{"formula": "TiZrHf2S8", "sg": "#121", "xc": "HSEsol", "calculated smallest direct gap [eV]": 1.573}